Computed values

corundum (Al2O3), substitutional iridium impurity at the aluminum site, charge +2, spin 1, about C1 symmetry, nucleus: O with 3 Al at 1.88 to 2.04 Å and 1 Ir at 1.95 Å, 1.95 Å from the atom with the most spin by PBEsol on HSE06 geometries => a_iso(¹⁷O) -2.48 MHz, electron–nuclear dipolar coupling constant T for ¹⁷O (A∥ = A_iso + 2T) -7.87 MHz, local spin population from Voronoi analysis 0.097 electrons
monoclinic HfO2 [No. 14], complex formed by a substitutional sulfur impurity at the oxygen site and a substitutional silicon impurity at the hafnium site, charge +1, spin 1/2, on the O site with 4 Hf at a mean 2.20 Å, about C1 symmetry, nucleus: O with 3 Hf at 2.04 to 2.14 Å, 5.04 Å from the atom with the most spin by DD-PBE0 on HSE06 geometries (remark: this charge is never the stable one) => a_iso(¹⁷O) -3.35 MHz, electron–nuclear dipolar coupling constant T for ¹⁷O (A∥ = A_iso + 2T) -3.18 MHz, oxygen-17 quadrupole coupling constant (QCC) 0.74 MHz, local spin population from Voronoi analysis 0.018 electrons
m-ZrO2, substitutional chromium impurity at the zirconium site, charge -1, spin 3/2, about C1 symmetry, nucleus: O with 1 Cr at 1.93 Å and 2 Zr at 2.02 to 2.14 Å, 1.93 Å from the atom with the most spin by r2SCAN on HSE06 geometries (remark: in a test radical the isotropic part was over 25% off the all-electron value) => a_iso(¹⁷O) 1.17 MHz, electron–nuclear dipolar coupling constant T for ¹⁷O (A∥ = A_iso + 2T) 1.58 MHz